formula; space group; system; method; remark; result
monoclinic HfO2; P21/c; Al on Hf's site next to W on Hf's site, charge -2, spin 3/2, about C1 symmetry, nucleus: Hf with 7 O at 2.02 to 2.27 Å, 3.36 Å from the atom with the most spin; DD-PBE0 on HSE06 geometries; "hardly checked against measurements for such a metal; the isotropic part lacks core polarization"; "isotropic component of the ¹⁷⁷Hf hyperfine tensor 7.46 MHz; axial part (A∥ − A_iso)/2 of the ¹⁷⁷Hf hyperfine tensor -0.25 MHz"
transfer of one hydrogen atom from HCOOH* to the surface, leaving COOH*, on Rh(111) initially covered with 1.9 EtCp groups/nm²; -; 1.57 nm² cell; harmonic transition-state theory on optB88-vdW//rev-vdW-DF2; "the same calculation in rev-vdW-DF2 missed its lab check on clean surfaces' barriers; any barrier to entering the layer is left out"; log10 of the reactive sticking coefficient at 300 °C, neglecting site blocking by the layer -1.8
gas-phase ligand-exchange reaction SiF4 + AlI3 → SiF3I + AlFI2; -; -; r2SCAN-D4//ωB97X-D3(BJ); "not checked against measurements; the saddle lies below the separated products"; H(TS) − H(separated reactants) at 298 K on the singlet (S = 0) surface 36.9 kJ/mol
gas-phase dissociative ionization e⁻ + IrCp(NCMe) → IrCp⁺ + MeCN + 2 e⁻; -; NCMe: acetonitrile; r2SCAN-D4//ωB97X-D3(BJ); not checked against measurements; thermochemical threshold at 0 K 9.80 eV
HBr adsorbed on Si(111), with one OH on each top Si atom; -; coverage 0.87 per nm², reacted: split into Br (unbound) and H (on O), 1 Br-H bond opened; r2SCAN+rVV10; "not checked against measurements; an idealized termination; other products may be lower"; reactive adsorption energy relative to the gas-phase molecule (negative = exothermic) -0.64 eV
a shorted capacitor of tetragonal (P4mm) PbZr0.5Ti0.5O3 (001) between Cu(001) electrodes; -; 16 cation planes thick, ending in (Zr,Ti)O2 below and PbO above, ordered alloy, fcc Cu strained to fit the film, single domain, polarized toward the top interface, at the interface that the polarization points toward; r2SCAN+rVV10; not checked against measurements; "density of atomic contacts across the interface between film-side Pb and electrode-side Cu 12.6 per nm²; min. contact length (film Pb to electrode Cu) 2.70 Å; average Pb(film)–Cu(electrode) bond length 2.78 Å"
alpha-Al2O3; R-3c; Y on Al's site next to Zr on Al's site, charge -1, spin 1, about C1 symmetry, nucleus: O with 2 Al at 1.74 to 1.83 Å, 1 Zr at 2.10 Å and 1 Y at 2.21 Å, 2.1 Å from the atom with the most spin; r2SCAN on HSE06 geometries; in a test radical the isotropic part was over 25% off the all-electron value; "isotropic ¹⁷O HFCC -0.68 MHz; uniaxial hyperfine constant b of the oxygen-17 nucleus (A∥ = a + 2b) 1.71 MHz"
copper; Fm-3m, #225; cleavage fracture on a (100) plane decorated with Li_Cu substitutional defects, 3.92 Li per nm² or 1 per 4 primitive cells of the plane, neutral cell, cut between atomic planes 1.79 Å apart; r2SCAN+rVV10 on r2SCAN geometries; not checked against measurements; energy per unit cross-sectional area to cleave into two relaxed surfaces 3.61 J/m^2